Calculated properties

Experiment gives TaF5 (monoclinic, C2/m) a density of 5 g/cm³ (298 K).
Task: estimate the r2SCAN+D3(BJ) result for tantalum pentafluoride [#85].
Answer: density 5.782 g/cm³, mean distance to the nearest neighbour 1.881 Å, lattice constant a 6.199 Å, lattice constant c 4.124 Å and mean distance from the Ta site to its 5 nearest neighbours 1.882 Å